Simulation summary

Formula, Case, Method, Remark, Ionisation energy (mean of both faces) [eV], Electron affinity (mean of both faces) [eV], Calculated band gap (counting any surface states) [eV]
free-standing (111) slab of nonpolar orthorhombic (Pbcn) HfO2 with 5 cation layers, "indexed using lattice parameters 4.9, 5.7 and 5.2 Å, applied biaxial strain of -3%, nothing adsorbed", one-shot HSE06 on r2SCAN+rVV10 orbitals and geometries, "not checked against measurements; the film left that phase as it relaxed, and what it became depends on the search; the k-mesh can miss a band edge", 8.11, 1.97, 6.14